Crystal, Space group, Functional, Result
Nb4Ga2C, Fd-3m, r2SCAN, elastic constant (C11) 381 GPa; elastic constant (C12) 116 GPa; elastic constant (C44) 98.2 GPa
Fe4Al3, I4/mmm, r2SCAN, colour CIELAB (L*) 77; colour CIELAB (a*) 3; colour CIELAB (b*) -1; colour CIELAB (C*) 3
K4U3TiS8, R-3m, r2SCAN+rVV10, "electrons per atom (filled shells, K 3p) 6.0; band centre from the Fermi level (filled shells, K 3p) -15.15 eV; electrons per atom (filled shells, U 6d) 2.2; electrons per atom (filled shells, U 5f) 3.0; band centre from the Fermi level (filled shells, U 5f) -0.95 eV; electrons per atom (filled shells, Ti 3d) 2.7"
Rb3CaF6, P-1, r2SCAN, nearest neighbours (F–F) 1.99 Å; nearest neighbours (Ca–F) 2.20 Å; nearest neighbours (Rb–F) 2.74 Å